Q: What does DFT (PBEsol) give for the As2Ga4InSb3 (1 0 0) surface (I-4m2) (8.5-Å-thick slab)?
A: The calculated direct band gap is 0.306 eV.

Task: estimate the HSE06 hybrid DFT result for the (10-10) surface of RbK2I3 (P-3m1) (13.1 Å film).
Answer: calculated direct band gap 3.518 eV

Q: What does HSE06+D3(BJ) give for a 2D sheet of HfPt2Se3Te3 (Cm) (number of layers: 2)?
A: The calculated direct band gap is 0.914 eV.

Task: estimate the HISS result for Rb2Se4Sn2Sr (C2/m).
Answer: calculated direct band gap 1.386 eV